First-principles data

HSE06 on r²SCAN geometries run on non-crystalline In–Ga–Zn oxide with [In]:[Ga]:[Zn] = 3:1:1, O atom (bonded to 3 In and 1 Ga; to 2 In and 1 Ga without the defect; 3.06 Å from the defect) at an O vacancy (charge 0; the missing O was bonded to 2 In, 1 Ga and 1 Zn; nearest metals Ga at 1.4 Å, In at 2.0 Å, In at 2.2 Å, Zn at 2.6 Å and Ga at 3.2 Å) (remark: such values missed their lab check; a learned potential made the glass; it may ionize in a larger cell) finished: C_Q(¹⁷O) = 3.43 MHz
HSEsol run on monoclinic hafnium oxide in P21/c, Lu_Hf-F_O, charge-state-specific ground-state geometry (remark: the supercell may bias an open shell's anisotropy; not checked against measurements) finished: lowest principal elastic dipole moment at charge -1 and EF = Ev (positive sign: defect expands the lattice) = 5.8 eV, middle principal elastic dipole moment at charge -1, Fermi level at VBM (sign convention: positive expands the crystal) = 7.8 eV, P1 in the -1 charge state for EF = Ev (elastic dipole principal values ordered P1 ≥ P2 ≥ P3, positive for dilatation of the crystal) = 13.7 eV
r²SCAN+rVV10 run on wurtzite AlN with Mg on 12.5% of the cation sites and Zr on 12.5% of the cation sites, with the dopants filling adjacent basal planes in turn, stress-free, Al36Mg6Zr6N48 cell, lowest unconstrained path found for polarization reversal in 48 formula units (remark: not checked against measurements) finished: ferroelectric switching barrier = 70.9 meV per formula unit
ωB97M-V//r²SCAN+rVV10 run on fluorinated monoclinic ZrO2(-111), with 18.0 F per nm², reaction Zr(tfac)2* + F* + Htfac(g) → Zr(tfac)3* + HF(g) (tfac = trifluoroacetylacetonate) at a top Zr atom (originally bonded to 6 F; already out on the surface, 6.4 Å from its lattice site), in a rebuilt form of the surface, 1.33 nm² cell (remark: not checked against measurements; crowded by its periodic images; includes a rearrangement of the surface; the surface has many rebuilt forms, and lower ones may exist; the surface is metastable, as it has a lower form) finished: reaction energy of ligand uptake = 0.13 eV
optB88-vdW//rev-vdW-DF2 run on dissociation of adsorbed Mo(CH2CHCH2)4 into adsorbed Mo(CH2CHCH2)3(CH2CHCH) and H on H-precovered Mo(110) (11.4 H atoms per nm²), cell cross-section 1.75 nm^2 (remark: the same calculation in rev-vdW-DF2 missed its lab check on clean surfaces' barriers; any barrier to entering the layer is left out) finished: ETS − E(gas-phase reactant) = -0.96 eV
HSE run on beta-Si3N4 in P63/m, Ir on Si's site, charge -1, spin 1, about Cs symmetry, nucleus: Ir with 5 N at 1.94 to 2.51 Å, part of the defect and with the most spin (remark: the ground state is unsure) finished: atomic spin population (Voronoi partitioning) = 1.212 electrons, integrated s spin density inside the atomic PAW sphere = 0.057 electrons, p-orbital spin population in the atom's PAW sphere = 0.034 electrons, d contribution to the site's PAW-sphere spin magnetisation = 1.061 electrons
r²SCAN with a full core hole run on non-crystalline In–Ga–Zn oxide with [In]:[Ga]:[Zn] = 4:1:1, O atom (neighbours In at 2.03 Å (which has 5 O), In at 2.11 Å (5 O), In at 2.19 Å (4 O); 2.59 Å from the defect) at an O vacancy (charge +2; the missing O was bonded to 3 In; nearest metals In at 2.3 Å, In at 2.5 Å, In at 2.8 Å, In at 3.0 Å and In at 3.1 Å), broadening = 1 eV, energy calibrated to expt. ZnO peak (remark: not checked against measurements; a learned potential made the glass) finished: O K-edge absorption intensity at the top of peak 1 of 3 (as a cross section) = 0.91 Mb, X-ray absorption cross-section σ at the 2nd of 3 O K-edge peaks = 0.71 Mb, O K-edge absorption cross section at the 3rd of 3 peaks = 0.44 Mb
ωB97M-V//ωB97X-D3(BJ) run on the gas-phase ligand exchange Ir(cod)Cp + AlH3 → IrH(cod) + AlH2Cp, cod: 1,5-cyclooctadiene finished: Eckart tunneling correction factor for the highest transition state at 100 °C = 1, Eckart tunneling correction factor for the highest transition state at 200 °C = 1, Eckart tunneling correction factor for the highest transition state at 300 °C = 1, Eckart tunneling correction factor for the highest transition state at 400 °C = 1
rev-vdW-DF2 run on AlH(Me-amd) adsorbed on Al-terminated Ni2Al3(10-11), Me-amd: N,N'-dimethylacetamidinate (remark: this method missed its lab check) finished: formation energy w.r.t. Al(s) + CH4(g) + NH3(g) + H2(g) = 1.62 eV
r²SCAN with semicore states run on non-crystalline In–Ga–Zn oxide with [In]:[Ga]:[Zn] = 1:1:4, O atom (bonded to 1 In, 1 Ga and 1 Zn at 1.80 to 2.09 Å), quenched, defect-free, sample ID 5 (remark: such values missed their lab check; a learned potential made the glass) finished: C_Q(¹⁷O) = 3.51 MHz
HSE run on C vacancy near the interface of SiO2 on the polar faces of 4H-SiC (model 3), SiO2/4H-SiC(000-1) (C face) interface 2, site in the 4H-SiC 3.2 Å from the interface, 4 Si neighbours (remark: one site in one model; a nearby site is lower; a lower state of another sort isn't counted; includes a wider rearrangement of the stack; involves a charge that breaks a bond of the interface's own; this method missed its lab check) finished: effective correlation energy U_eff at charge state +1 = -0.28 eV
r²SCAN+rVV10 run on (101) surface of α-cristobalite SiO2 with 4.9 Q³ silanols/nm², band of the umbrella of CH3 bonded to Si (3 modes per cell) at the reacting site before the step O-SiMe3* + SiH(NMe2)3 → O-SiH(NMe2)2* + SiMe3(NMe2) (earlier: SiMe3(NMe2) binds at O-H and loses NMe2 as HNMe2), supercell cross-section 1.6 nm² (remark: such values missed their lab check in r2SCAN+rVV10) finished: mean harmonic wavenumber weighted by IR intensity = 1272 cm⁻¹, harmonic vibrational frequency upon H-to-D isotopic substitution = 1013 cm⁻¹
r²SCAN+rVV10 run on a shorted capacitor of polar (Pca21) Hf0.5Zr0.5O2 (001) between W(110) electrodes, 8 cation planes thick, ordered alloy, bcc W strained to fit the film, abrupt single-domain model, polarization counted from cubic fluorite, with Ta in place of the metal of the electrode's first plane at its top interface, polarized away from the top interface (remark: not checked against measurements) finished: out-of-plane zero-field polarization of the structure at the film center, relative to cubic fluorite = 60.4 μC/cm2, electric flux density D at mid-thickness of the film = 62.1 μC/cm2, mid-film ε⊥ (vs. bulk clamped to the film's in-plane lattice) = -0.3 %, bulk ⟨Δz⟩ (mean out-of-plane polar cation–anion offset) = 0.29 Å
LC-ωPBE-D3(BJ)/SMD//B3LYP-D4 run on the aqueous cleavage of the Ge-O bond of Ge(GeH3)3-OGeH3 (a cluster model of germanium's native oxide) by HF with H3O⁺, 3 further explicit waters, etchant at 1 mol/L, its parts already together, associative path (remark: this method missed its lab check; a structure keeps a stray imaginary mode) finished: ΔGRC relative to isolated reactants (T = 25 °C) = -0.4 kJ/mol
r²SCAN run on amorphous In-Zn-O with In:Zn = 1:3, O atom (bonded to 2 In and 2 Zn; 3.52 Å from the defect) at interstitial H (charge +1; as a hydroxyl; nearest metals Zn at 2.2 Å, Zn at 2.5 Å, In at 2.7 Å, In at 2.8 Å and Zn at 2.8 Å) (remark: such values missed their lab check; a learned potential made the glass) finished: C_Q(¹⁷O) = -3.94 MHz, quadrupolar asymmetry parameter ηQ = 0.53
r²SCAN+rVV10//rev-vdW-DF2 run on the reaction HCHO* → CH2* + O* on Rh(111) precovered with 9.9 CO per nm², 1.01 nm² cell (remark: not checked against measurements; the slab's lower magnetic state isn't used) finished: ΔEr (each adsorbed species calculated separately) = 0.22 eV
GGA-PBEsol run on antipolar orthorhombic (Pbca) Hf0.5Zr0.5O2 with Sr on 3.12% of the cation sites and compensating vacancies on 1.56% of the O sites, clamped to the polar phase's (001) plane at -2% biaxial strain, in its own lowest orientation, one quasi-random Zr16Hf15SrO63 cell (remark: not checked against measurements) finished: energy relative to the polar orthorhombic Pca2_1 film = -42.6 meV per formula unit
DLPNO-CCSD(T)/CBS//B3LYP-D4 plus ωB97M-V/SMD solvation run on aqueous oxidation of the Si-Si bond of SiF3-SiH2BH3⁻ (a cluster model of boron-doped silicon) by H2O2, with 3 extra water molecules treated explicitly, 1 mol L⁻¹ etchant, oxidation via a multistep mechanism (remark: this method missed its lab check) finished: free energy of activation ΔG_act (25 °C, max. rise from reactants or any prior minimum) = 92.0 kJ/mol, log₁₀(k_TST/s⁻¹) per bond (25 °C, [etchant] = 1 M) = -3.3
RPBE on r²SCAN geometries run on niobium trialuminide (NbAl3) in I4/mmm, Pd_Al, most favorable crystallographically distinct site (remark: not checked against measurements) finished: Pd impurity formation energy, referenced to bulk Pd and bulk Al = -0.24 eV
r²SCAN ΔSCF on r²SCAN+rVV10 geometries run on 4H-SiC(0001), with one OH on each top Si atom, F atom (in F5W; bonded to W; accepting an H bond from O; one of 4 alike) of the adsorbed product of the step O-H* + WF6 → O-WF5* + HF, coverage 1.02 per nm² (remark: its lab check passed, but had no case like this; an idealized termination; the product may have lower forms; less sure, as electrons probably drifted into a level that the hole pulls down) finished: F 1s BE (vs. E_vac of the adsorbate-free surface, one-point calibration to experiment) = 690.86 eV
PBE0-D3(BJ)//ωB97X-D3(BJ) run on gas-phase proton-transfer reaction TiH2Cl2 + H2 → TiH3Cl + HCl (remark: the same calculation in ωB97M-V missed its lab check on transition metals' reaction enthalpies) finished: molar reaction enthalpy ΔrH at T = 298 K = 196.4 kJ/mol
r²SCAN+rVV10 run on a-La2Hf2O7, reaction Hf-O + H2 → Hf-H + H-O of one molecule with one Hf-O bond, at one 2.15 Å bond picked for a low transition state and for a low product, with the attacked Hf bonded to 6 O, and the leaving O to 2 Hf and 2 La at angles of 90°, 123° and 126° to the bond (remark: barely checked against measurements; a learned potential made the glass; other bonds change too; probably about 0.2 eV too low, to judge by coupled cluster on molecules; the search is unsure in glasses with a metal) finished: activation energy relative to the molecule's lowest-energy state next to the bond = 0.11 eV
r²SCAN+rVV10 run on single Mg adatom at a close-packed step of Au(100) (remark: this method missed its lab check on metal adatoms) finished: adatom adsorption energy at the lower step edge, referenced to the isolated atom (negative if bound) = -3.110 eV
RPBE on r²SCAN geometries run on tantalum nitride (TaN) in P-62m, solute Mg atoms, chemical-potential range limited by precipitation of the pure elements or by vacancies forming spontaneously, without other compounds as competing phases (remark: the same calculation in r2SCAN missed its lab check; may not be converged with the cell's size; this route is in doubt) finished: equilibrium Ea for Ta-vacancy-assisted diffusion from the ground-state site, Ta-rich = 6.31 eV, equilibrium Ea for Ta-vacancy-assisted diffusion from the ground-state site, N-rich = 4.34 eV